Computed values

Crystal; System; Method; Remark; Bader effective charge of molybdenum in the ground state [e]; net Bader charge of the core-ionized molybdenum atom, core-hole charge included [e]
Mo(110), with half a layer of O in threefold hollows (2×1); "surface Mo atom (bonded to O and 10 Mo, and to S of the adsorbate; 1.1 Å below the adsorbate-free surface's top heavy atom) beside reacted BuSH (split into C4H9S (on Mo) and H (on Mo)), coverage 0.89 per nm²"; r2SCAN on r2SCAN+rVV10 geometries; other products may be lower; 0.55; 0.09